Calculated properties

fcc iridium (111) junction containing 3.5 fluorine atoms per square nanometre at the interface, listed from the bottom up, close-packed rows parallel, the two leads aligned by r2SCAN meta-GGA (remark: an idealized interface) → mean Bader partial charge of F in the interlayer -0.62 e, minimum F–Ir separation 2.05 Å
L12-Al3Sc(111)/F (3.5 nm⁻²)/L12-Al3Sc(111) stack, listed from the bottom up, close-packed rows parallel, the two leads aligned by r2SCAN meta-GGA (remark: an idealized interface) → mean Bader partial charge of F in the interlayer -0.93 e, minimum F–Al separation 1.79 Å, minimum F–Sc separation 2.08 Å
bcc Mo(110)/Mo(110) interface with 12.5 × 10¹⁴ F atoms/cm² between the two sides, listed from the bottom up, close-packed rows parallel by r2SCAN meta-GGA (remark: an idealized interface; a lower structure may exist) → mean Bader partial charge of F in the interlayer -0.74 e, minimum F–Mo separation 2.06 Å
MoSi2–F–MoSi2 sandwich with C11b-structure (110) leads and 11.3 interlayer atoms per nm², listed from the bottom up, close-packed rows parallel by r2SCAN meta-GGA (remark: an idealized interface) → mean Bader partial charge of F in the interlayer -0.89 e, minimum F–Si separation 1.61 Å, minimum F–Mo separation 2.28 Å
fcc copper (111) junction containing 3 fluorine atoms per square nanometre at the interface, listed from the bottom up, close-packed rows parallel, the two leads aligned by r2SCAN meta-GGA (remark: an idealized interface) → mean Bader partial charge of F in the interlayer -0.74 e, minimum F–Cu separation 2.11 Å